DFT results

## SnSi5C3Ge3 (Cm)
DFT-PBEsol results
theoretical band gap E_g: 0.00 eV